First-principles data

Calculations on Zn$_2$La$_2$AsSbO$_2$ (space group P4mm, tetragonal) (biaxially strained by +1.6% in the (001) plane) with PBEsol yield a volume of 20 Å³/atom.